Computed values

crystal, system, method, remark, ⁷¹Ga quadrupole coupling constant (C_Q) [MHz]
amorphous InGaZnO4 (cooled at 270 K/ps), "Ga atom (bonded to 4 O at 1.78 to 1.90 Å), defect-free, quenched sample 8", HSE06 on r2SCAN geometries, such values missed their lab check; a learned potential made the glass, 25.6